Computed values

## α-Al$_{2}$O$_{3}$(0001), hydroxylated, 15.3 bridging OH groups/nm², reaction OH* + MeSO3H → O3SMe* + H2O (surface group's replacement), 1.37 nm² cell
r2SCAN+rVV10 results
formed Al-O bond length in the final state (FS): 1.94 angstrom

## hydroxylated α-cristobalite SiO$_{2}$(101) (single silanols, 4.9 OH/nm²), reaction O-H* + AlMe2(OiPr) → O-AlMe2* + iPrOH (first ligand exchange), 1.63 nm² cell
r2SCAN+rVV10 results
equilibrium length of the product's newly created Al-O bond: 1.74 angstrom

## AlN(0001) slab in which three of every four top aluminum atoms carry NH$_{2}$ and the fourth carries NH$_{3}$, reaction NH2* + EtOH → OEt* + NH3 (EtOH = ethanol), 1.00 nm² cell
r2SCAN+rVV10 results
remark: the polar slab has an unscreened field
final-state (FS) bond length of the new Al–O bond: 1.77 angstrom